Simulation summary

1. clean Si-Co-Si trilayer-terminated CoSi<sub>2</sub>(111), surface Co atom (bonded to 7 Si, and to Si of the adsorbate; 0.5 Å below the adsorbate-free surface's top heavy atom) beside intact adsorbed SiF2, coverage 0.91 × 10¹⁴ cm⁻²: RPBE ΔSCF on r2SCAN+rVV10 geometries (remark: its lab check passed, but had no case like this; its calibration, in a metal, may not carry over) core-level Co 2p3/2 binding energy (from the Fermi level, calibrated to one measured line) 778.62 eV
2. uncovered (0001) face of cobalt, surface Co atom (bonded to H and 9 Co, and to 2 B of the adsorbate; level with the adsorbate-free surface's top heavy atom) beside reacted B2H6 (split into B2H5 (on Co) and H (on Co)), coverage 1.19 × 10¹⁴ cm⁻²: PBEsol ΔSCF on r2SCAN+rVV10 geometries (remark: its lab check passed, but had no case like this; its calibration, in a metal, may not carry over; other products may be lower; about the mean of a spin-split line) core-level Co 2p3/2 binding energy (from the Fermi level, calibrated to one measured line) 778.41 eV